First-principles data

A Zr atom (bonded to 7 O at 2.06 to 2.28 Å; 3.3 Å from the defect's centre; 4.9 Å into the amorphous ZrO2 from the other interface) at interstitial H (charge +1; 5.1 Å into the amorphous ZrO2 from the interface) in a stack of amorphous ZrO2 on an amorphous Al2O3 substrate was studied in HSE06 hybrid DFT (remark: one small model of the interface; includes a wider rearrangement of the stack), where its IAO partial charge on Zr in the ground state equals 1.56 e.